Calculations on the band of the bend of CH bonded to two C and Hf (mixed with the C-C stretch of CH bonded to two C and Hf; the highest in wavenumber of 6 such; 2 modes per cell) at the reacting site after the step Si-H* + HfCp(NMe2)3 → Si-Hf(C5H5)(NMe2)2* + HNMe2 on Si(100)-(2×1)-H phase with all dimers doubly occupied as H–Si–Si–H (A_cell = 1.2 nm²) with rev-vdW-DF2 (remark: the product may have lower forms) yield a harmonic wavenumber (intensity-weighted mean) of 1423 cm-1. With LAK, we obtain for ZrNiGa (space group P-62m) (remark: not checked against measurements; the lattice has imaginary phonons at 295 K in one or more functionals) a product ρλ of resistivity and mean free path (constant mean free path, along a) of 316 ×10⁻¹⁶ Ω m², a product ρλ of resistivity and mean free path (constant mean free path, along c) of 8.97 ×10⁻¹⁶ Ω m² and a product ρλ of resistivity and mean free path (constant mean free path, averaged over directions) of 25.5 ×10⁻¹⁶ Ω m². Calculations on the reaction Mo(cht)(CO)3 → Mo(cht)(CO)2* + CO (Mo(cht)(CO)3 = tricarbonyl(cycloheptatriene)molybdenum) at a full inhibitor layer of trimethoxy(propyl)silane (bound by Si(nPr)(OMe)3 + H* → SiC5H13O2* + CH4O; 2.8 per nm²), less one molecule per cell, on amorphous SiO2 with 4.1 OH per nm² (1.45 nm² cell, gas at 10 Pa) with transition-state theory on HSE06-D3(BJ)//r2SCAN+rVV10 (remark: not checked against measurements; from a constrained structure, not a true saddle; one patch of a glass that a learned potential made; the slab has a lower form; with estimated vibrations) yield a Arrhenius activation energy of the reaction from the adsorbed state (250 °C) of 1.55 eV, a log10 of the rate constant of the reaction from the adsorbed state in s⁻¹ (250 °C) of -2.1, a log10 of the reverse rate constant in s⁻¹ (250 °C) of 9.4 and a log10 of the reaction probability per collision (250 °C) of -11.5. Calculations on Ni_{Si} in nickel monosilicide (NiSi) (space group Pnma) with r2SCAN + dilute-defect thermodynamics (remark: not checked against measurements) yield an effective formation energy at low temperature (stoichiometric crystal) of 1.72 eV. Calculations on O2 on the Si/Ti-terminated (0001) surface of Ti5Si3 with detailed balance with unit sticking on rev-vdW-DF2 (remark: this method missed its lab check on binding energies; the program warned about an electronic state; some starts fell apart, so it may be short-lived) yield a log10 of the desorption rate constant in s⁻¹ (200 °C) of -8.7, a log10 of the desorption rate constant in s⁻¹ (300 °C) of -4.3 and a log10 of the desorption rate constant in s⁻¹ (400 °C) of -1.3. Calculations on an O atom (neighbours In at 2.15 Å (which has 6 O), In at 2.18 Å (5 O), In at 2.24 Å (4 O), In at 2.42 Å (5 O); 2.91 Å from the defect) at an O vacancy holding one H (charge +1; as H on metal; the missing O was bonded to 3 In; nearest metals In at 1.9 Å, In at 2.0 Å, In at 2.9 Å, In at 3.6 Å and In at 3.7 Å) in a-In2O3 with HSE06 on r2SCAN geometries (remark: such values missed their lab check; a learned potential made the glass; the sign means little, as η is near 1) yield a quadrupole coupling C_Q of ¹⁷O of 1.68 MHz and a field-gradient asymmetry η of 0.84. Calculations on the reaction Si2H6(g) → Si2H5* + H* (dissociative adsorption) at the two atoms of one dimer (bare Si and bare Si) on clean Si(001)-(2×1) with a subsurface C atom under the reaction site (lateral cell area of 2.36 nm²) with transition-state theory on HSE06-D3(BJ)//r2SCAN+rVV10 (remark: r2SCAN+rVV10 missed its lab check on barriers) yield a log10 of the rate of crossing the barrier in s⁻¹ (from the gas at 1 Torr, per free site, 800 °C) of 4.2, a log10 of the rate of crossing the barrier in s⁻¹ (from the gas at 1 Torr, per free site, 1000 °C) of 3.9, a log10 of the rate constant of crossing the barrier in s⁻¹ (from the adsorbed state, 400 °C) of 10.4, a log10 of the rate constant of crossing the barrier in s⁻¹ (from the adsorbed state, 600 °C) of 10.7, a log10 of the rate constant of crossing the barrier in s⁻¹ (from the adsorbed state, 800 °C) of 10.9 and a log10 of the rate constant of crossing the barrier in s⁻¹ (from the adsorbed state, 1000 °C) of 11.0. Calculations on the gas-phase reaction e + NiCl → Cl⁺ + Ni + 2e with r2SCAN-D4//ωB97X-D3(BJ) (remark: not checked against measurements; the double hybrid and the other functionals disagree; an electronic state is unsure) yield a thermochemical threshold energy at 0 K of 16.82 eV. Calculations on the reaction AlH2(N(CH3)3)* → AlH(N(CH3)3)* + H* on Al-terminated RuAl(100) with r2SCAN+rVV10//rev-vdW-DF2 (remark: the same calculation in rev-vdW-DF2 missed its lab check) yield an activation barrier from the adsorbed reactant of 1.24 eV. With HSE06 on r2SCAN geometries, we obtain for a Zn atom (bonded to 4 O; 3.74 Å from the defect) at an O vacancy holding two H (charge +2; as one H on metal and a hydroxyl; the missing O was bonded to 1 In, 1 Ga and 1 Zn; nearest metals Ga at 1.8 Å, Zn at 2.1 Å, In at 2.1 Å, Ga at 3.0 Å and Zn at 3.6 Å) in a-InGaZnO (In:Ga:Zn = 2:1:1) (remark: such values missed their lab check; a learned potential made the glass; includes a lasting rearrangement of the glass) a quadrupole coupling C_Q of ⁶⁷Zn of 26.5 MHz. With transition-state theory on optB88-vdW//r2SCAN+rVV10, we obtain for the reaction [C4H9S]* + SiH3(NiPr2) → NiPr2* + [C4H9S]SiH3 (SiH3(NiPr2) = (diisopropylamino)silane) at a full inhibitor layer of butanethiol (bound by BuSH → C4H9S* + ½ H2; 5.7 per nm²) on clean Ru(0001) surface (surface cell area 1.57 nm², p = 10 Pa) (remark: not checked against measurements; from a constrained structure, not a true saddle; the final products' energy is unknown; with estimated vibrations) a log10 of the net rate per site in s⁻¹, ignoring competing reactions (150 °C) of -75.2, a log10 of the net rate per site in s⁻¹, ignoring competing reactions (250 °C) of -61.0 and a log10 of the net rate per site in s⁻¹, ignoring competing reactions (350 °C) of -51.3. With r²SCAN, we obtain for a Ga atom (neighbours O at 1.85, 1.87 and 1.89 Å; nearest metal Zn at 2.84 Å; 1.78 Å from the defect) with the most spin in its sphere at an O vacancy (charge +1; the missing O was bonded to 2 Ga and 1 Zn; nearest metals Zn at 1.8 Å, Ga at 1.8 Å, Ga at 2.8 Å, Ga at 3.7 Å and In at 3.9 Å) in InGaZnO4 (amorphous, low density, 5.24 g/cm³) (remark: not checked against measurements; a learned potential made the glass; this method's Ga and In couplings were 30 to 70% too small in two measured radicals; the isotropic part lacks core polarization; this form is never the stable one in HSE06) an isotropic ⁶⁹Ga hyperfine coupling of 2101 MHz, a principal ⁶⁹Ga hyperfine value (smallest in size) of 2029 MHz, a principal ⁶⁹Ga hyperfine value (middle in size) of 2030 MHz and a principal ⁶⁹Ga hyperfine value (largest in size) of 2244 MHz.